First-principles data

| Crystal | System | Method | Remark | Result |
|---|---|---|---|---|
| antipolar orthorhombic ZrO2 (Pbca) with 3.12 cat.% La, 3.12 cat.% Y and charge-compensating oxygen vacancies (1.56% of O sites) | fully relaxed, single Zr30LaYO63 SQS | DFT (r2SCAN) | not checked against measurements | ΔE vs. Pca2_1 -8.7 meV per formula unit |
| interstitial H near the interface of Al2O3 on GaN(0001) | 0.6 Å into the amorphous Al2O3 from interface 1, the Ga face, (0001), of GaN against Al2O3, bonded to 1 O at charge +1, bonded to 1 Al at charge -1 | DFT (r2SCAN) | one site in one model; a metastable level in HSE06; its depth differs with its charge; the same calculation in HSE06 missed its lab check | E_t − E_v (0/-1), GaN 0.64 eV |
| elementary step Ru(CO)* + * → Ru* + CO* on Ru(10-15) | - | r2SCAN+rVV10//rev-vdW-DF2 | this method puts whole depositions too far uphill | surface reaction energy ΔE, each adsorbate in its own cell -0.10 eV |
| amorphous In-Ga-Zn oxide (In:Ga:Zn = 1:3:2) | In atom (bonded to 4 O; 2.52 Å from the defect) at interstitial H (charge -1; as H on metal; nearest metals Ga at 1.5 Å, Zn at 2.5 Å, In at 2.5 Å, Ga at 3.0 Å and Zn at 3.4 Å) | DFT (r2SCAN) | such values missed their lab check, which had only other elements; a learned potential made the glass; usually not the lowest form at this charge | ¹¹⁵In quadrupolar coupling constant C_Q 231 MHz; η_Q 0.56 |
| the reaction CH3I* → CH3* + I* on Mo(110) | - | rev-vdW-DF2 | this method missed its lab check | reaction barrier measured from the adsorbed reactant 0.25 eV; TS energy vs. gas-phase reactant -1.04 eV |
| a-InGaZnO4 at a low density of 5.24 g/cm³ | O atom (bonded to 2 In and 1 Ga; 2.99 Å from the defect) at an O vacancy (charge 0; the missing O was bonded to 2 In and 2 Zn; nearest metals In at 1.5 Å, Zn at 2.3 Å, In at 2.3 Å, Zn at 3.3 Å and Ga at 3.4 Å) | HSE06 on r2SCAN geometries | such values missed their lab check; a learned potential made the glass | C_Q(¹⁷O) 5.56 MHz |
| gaseous diisopropylzinc (Zn(iPr)2) | C atom (bonded to 3 H and C; one of 4 alike), gas phase, single molecule | r2SCAN+rVV10 | - | length of the shortest carbon–hydrogen bond 1.09 Å; largest bonded C–H distance 1.10 Å; bonded C–C distance 1.53 Å |
| bare CoSi2(111), ending in a Si-Co-Si trilayer | surface Co atom (bonded to 6 Si, and to S of the adsorbate; level with the adsorbate-free surface's top heavy atom) beside reacted SF6 (split into F3S (on Co) and 3 × F (on Si)), coverage 0.91 per nm² | RPBE ΔSCF on r2SCAN+rVV10 geometries | its lab check passed, but had no case like this; its calibration, in a metal, may not carry over; other products may be lower | Co 2p3/2 binding energy (referenced to the Fermi level, calibrated to one measured line) 779.39 eV |